Simulation summary

BiOF (Pnma) / r2SCAN+rVV10 / formation energy: -1.95 eV/atom
orthorhombic Li₃GaAl₂O₆ (Pna2₁, #33) / the Bethe-Salpeter equation (on r2SCAN's bands) / binding energy of the lowest singlet exciton by the Bethe-Salpeter equation: 0.737 eV